DFT results

Crystal; Symmetry; Case; Method; Remark; Defect formation energy [eV]
SrAu10Zn2; P-1; neutral Au vacancy (14-fold site), 26-atom cell, from the pure elements; PET-OMAD-S (machine-learned potential); -; 0.5
tetragonal Mo4TaW5; No. 123; neutral W monovacancy (VW) (site 2 of 3), 40-atom supercell, elemental reference states; GGA-PBEsol; -; 3.5
hexagonal AlCuMg14; No. 187; neutral Mg monovacancy (VMg) (next to 2 Cu and 10 Mg), 48-atom supercell, elemental reference states; GGA-PBEsol; doubtful; 0.7
triclinic Al4Ga4Mg5; No. 2; neutral Mg monovacancy (VMg) (4-fold site), 26-atom supercell, elemental reference states; optB88-vdW; doubtful: it includes the strain energy of another functional's geometry; 1.0
TiFeSi; P-62m; neutral Ti vacancy, 27-atom cell, from the pure elements; PET-OMat-S (machine-learned potential); -; 3.2
HgZnSe2; P3m1; neutral Se vacancy (site 6 of 8), 48-atom cell, from the pure elements; HSE; doubtful: it includes the strain energy of another functional's geometry; 2.3
orthorhombic BaGa2Mg5; No. 71; neutral Mg monovacancy (VMg) (9-fold site), 32-atom supercell, elemental reference states; HSE; doubtful: it includes the strain energy of another functional's geometry; 1.4
monoclinic Ba2Se4Ti; No. 11; neutral O at an interstitial site (O_i), 28-atom supercell, elemental reference states; HSE; doubtful: it includes the strain energy of another functional's geometry; -1.1
monoclinic Ba3Ge2In4; No. 12; neutral In monovacancy (VIn) (next to 1 Ge and 2 In), 27-atom supercell, elemental reference states; r²SCAN; doubtful: it includes the strain energy of another functional's geometry; 1.2
La6SnBi; P4/mmm; neutral Bi-on-La antisite (next to 2 Bi, 8 La and 2 Sn), 32-atom cell, from the pure elements; GGA-PBEsol; -; -0.7
triclinic Ag4Al7Ca3; No. 2; neutral Ag monovacancy (VAg) (9-fold site), 28-atom supercell, elemental reference states; SevenNet-0 (machine-learned potential); -; 1.0
MgZn2Te3; I-4m2; neutral Te vacancy (next to 4 Zn), 30-atom cell, from the pure elements; GGA-PBEsol; -; 3.1
V2CS2; P-3m1; neutral C vacancy, 35-atom cell, from the pure elements; HSE06+D3(BJ); doubtful: it includes the strain energy of another functional's geometry; 1.6
hexagonal PPb3Zr5; No. 193; neutral Zr monovacancy (VZr) (8-fold site), 36-atom supercell, elemental reference states; GGA-PBEsol; -; 2.1
MgY2Pd3Al4; P-4m2; neutral Y-on-Mg antisite, 40-atom cell, from the pure elements; HSE; doubtful: it includes the strain energy of another functional's geometry; 0.2
Cd2Zn2S3Se; P2; neutral Se vacancy, 32-atom cell, from the pure elements; DFT-LDA; doubtful: it includes the strain energy of another functional's geometry; 3.4